{"formula": "Tc3Pd", "sg": "P63/mmc", "case": "(11-20) facet", "xc": "r2SCAN meta-GGA", "work function [eV]": 4.4}
{"formula": "V2Sb", "sg": "P4/nmm", "xc": "r2SCAN meta-GGA", "remark": "the magnetic order is undecided", "net moment [μB per atom]": 0.2}
{"formula": "MgCr2Se4", "sg": "Fd-3m", "xc": "r2SCAN meta-GGA", "energy of the cheapest swap of two unlike atoms [eV]": 1.43}
{"formula": "Nb5Si3", "sg": "I4/mcm", "case": "(111) surface", "xc": "r2SCAN meta-GGA", "surface energy [J/m²]": 2.4}
{"formula": "RbNi2S2", "sg": "I4/mmm", "xc": "r2SCAN meta-GGA", "remark": "the magnetic order is undecided", "largest atomic moment [μB]": 1.14, "magnetisation [T]": 0.36, "size of the spin polarisation at Fermi level [%]": 48, "lead of parallel spins over the best other order [meV per magnetic atom]": 1}
{"formula": "LaCuSi", "sg": "P63/mmc", "xc": "r2SCAN meta-GGA", "mean energy of a set of vacancies [eV]": 2.08}
{"formula": "WMo", "sg": "Fd-3m", "xc": "MS2", "net moment [μB per atom]": 0.0}
{"formula": "Sc11Pt4Al9", "sg": "Cmmm", "xc": "r2SCAN meta-GGA", "bulk modulus [GPa]": 97}
{"formula": "ZnInAsSe", "sg": "R3m", "case": "neutral Se vacancy defect", "xc": "HSE06 hybrid DFT", "change of the net moment by a vacancy [μB]": 0.00}
{"formula": "NaY(PO4)F", "sg": "C2/m", "xc": "r2SCAN meta-GGA", "net moment [μB per atom]": 0.0}
{"formula": "Ba8AgTa7O16N8", "sg": "P4mm", "xc": "r2SCAN meta-GGA", "energy of formation [eV per atom]": -2.3}
{"formula": "Ti2Pt3", "sg": "Cmcm", "case": "(001) facet", "xc": "r2SCAN meta-GGA", "surface energy [J/m²]": 1.7}